{"formula": "Mg2B3", "sg": "C2/m", "xc": "DFT (PBEsol)", "average B nearest-neighbor distance [Å]": 1.568}
{"formula": "TaMoW3", "sg": "I4mm", "xc": "rMS-RPBEl", "density of states within about 0.2 eV of the Fermi energy [states/eV per atom]": 0.329}
{"formula": "AlGaZn4", "sg": "Pmmm", "xc": "r2SCAN+SOC", "heat of formation [eV atom⁻¹]": 0.06}
{"formula": "scheelite-type MoBaO4", "case": "+1.5% (001) biaxial strain", "xc": "r2SCAN meta-GGA", "a [Å]": 5.700, "c-axis length [Å]": 12.56, "ρ [g cm⁻³]": 4.838, "average distance from each atom to its closest neighbor [Å]": 1.935, "distance from molybdenum to the closest atom in its first coordination shell [Å]": 1.774, "maximum distance from Mo to its first-shell neighbors [Å]": 1.774, "lab value": "unstrained MoBaO4 (scheelite, I41/a): density 4.975 g/cm³; unstrained MoBaO4 (tetragonal, I41/a): a = 5.581, c = 12.819 Å (ball-milled 30 min at 850 rpm, 27 nm crystallites, powder XRD)"}
{"formula": "RuScBa2O6", "sg": "Fm-3m", "xc": "rSCAN", "remark": "not the ground state", "net spin moment [μ_B/atom]": 0.30}
{"formula": "FeLiBr4", "sg": "Cmmm", "xc": "DFT (PBEsol)", "remark": "doubtful: it relaxed to a cell whose proportions differ from the given one's by over 8%", "net spin moment [μ_B/atom]": 0.00}
{"formula": "Al5ScN6", "sg": "P31m", "xc": "B3LYP", "computed lowest direct bandgap [eV]": 5.704}
{"formula": "Ru3Ta", "sg": "Pm-3m", "xc": "WC", "density of states within about 0.2 eV of the Fermi energy [states/eV per atom]": 1.102, "avg. Fermi velocity vF [10⁵ m/s]": 4.884}
{"formula": "ZnPd3Ag2", "sg": "P4/mmm", "xc": "r2SCAN+SOC", "heat of formation [eV atom⁻¹]": -0.28}
{"formula": "MgLiNaCl4", "sg": "P2/m", "xc": "B3LYP", "computed energy gap [eV]": 7.23}
{"formula": "Zn4W2Ti5Sc", "sg": "I4/mmm", "xc": "r2SCAN+D3(BJ)-ATM", "remark": "doubtful: the cell and its end members may not have kept one structure", "Ti3WZn2–Sc3WZn2 mixing energy (P4/mmm endmembers as reference) [meV/atom]": -37.99}
{"formula": "VCsBr6", "sg": "C2/m", "xc": "r2SCAN meta-GGA", "remark": "doubtful", "harmonic average of the effective mass of holes over crystal directions [m₀]": 2.123}
{"formula": "WSSe", "sg": "P-3m1", "case": "-2.4% (0001) biaxial strain", "xc": "PET-OMat-S+D3(BJ) (machine-learned potential)", "elastic strain energy [meV/atom]": 17.50, "average in-plane normal stress (+ tensile, − compressive) [GPa]": -6.452}
{"formula": "N2S3O", "sg": "Cc", "xc": "HSE06+D3(BJ)", "computed lowest direct bandgap [eV]": 3.236}
{"formula": "Ni4Mn3Co", "sg": "P4/mmm", "case": "+2.4% uniaxial deformation along [110]", "xc": "BLYP", "remark": "not the ground state", "net spin moment [μ_B/atom]": 0.98}
{"formula": "ZrBaS3", "sg": "Cmmm", "xc": "r2SCAN+D3(BJ)", "heat of formation [eV atom⁻¹]": -2.18}